Ge3Si [#186], (10-10) facet, 3.4-Å-thick slab passivated with hydrogen by DFT-LDA -> theoretical smallest valence-to-conduction band gap at the same k-point 1.805 eV
MoSe2 [#11] by r2SCAN+rVV10 (remark: doubtful: it includes the strain energy of another functional's geometry) -> formation enthalpy -0.6 eV atom⁻¹ [experiment: MoSe2 (P63/mmc): formation enthalpy = -234.4 kJ/mol (298 K, fluorine combustion calorimetry)]
Zr2Al [#140] by r2SCAN+SOC -> density of states N(E) averaged over approximately E_F ± 0.4 eV 1.007 states/eV per atom
WMoSe4 [#51], 2D slab, thickness 1 layer by r²SCAN -> ionization energy 5.4 eV
Zr2Co2BiSb [P-4m2] by rSCAN (remark: doubtful: it includes the strain energy of another functional's geometry) -> mixing energy relative to ZrCoBi and ZrCoSb in the F-43m structure 3.329 meV per atom
TiSiO4 [F-43m], neutral Ti vacancy, 24-atom cell, from the pure elements by GGA-PBEsol -> ΔE_f 17.3 eV
Ge6Si [C2/m], Bi substituting for Ge (site 4 of 6), 1 in 36 by SevenNet-l3i5 (machine-learned potential) -> energy of substitution 0.9 eV
Al3PAsSb [#156], neutral Al vacancy (VAl) (next to 3 As and 1 Sb), 24 atoms/cell by GGA-PBEsol -> mean outward NN displacement Δr around the defect -0.278 Å, maximum atomic displacement in the host lattice 0.540 Å
FeCoO2 [#123] by revPBE (remark: not the ground state; doubtful: it includes the strain energy of another functional's geometry) -> formation enthalpy -0.7 eV atom⁻¹
rocksalt InP [#225], (001) facet, 5.5 Å thick film by GGA-PBEsol (remark: doubtful: it includes the strain energy of another functional's geometry) -> surface energy γ 0.5 J m-2 [experiment: InP (F-43m): surface energy = 0.86 J/m² (single crystal, (110) face, indentation bend fracture)]
CoCuSi2, (010) surface slab, about 11 Å thick, orientation given in the ordered crystal's axes, with lithium in place of the outermost copper by GGA-PBE -> density of states N(E) averaged over approximately E_F ± 0.2 eV 0.410 states/eV per atom
LiFeAs [#129] by GGA-PBE (remark: doubtful) -> density of states N(E) averaged over approximately E_F ± 0.2 eV 0.657 states/eV per atom
SiO2 [#82], B on the Si site (BSi), 1 in every 12 substituted by GGA-PBE -> cell spin magnetic moment 1 μ_B, largest local spin magnetic moment μ_spin 0.231 μ_B
Pd3AgCu2Sn2 [Pm] by revPBE+SOC -> density of states N(E) averaged over approximately E_F ± 0.4 eV 0.391 states/eV per atom
Hf2TiC3 [#164], (10-10) facet, 8.3 Å thick film by r²SCAN -> workfunction 3.7 eV
Li6TaNb2O6 [#162] by GGA-PBEsol -> formation enthalpy -1.8 eV atom⁻¹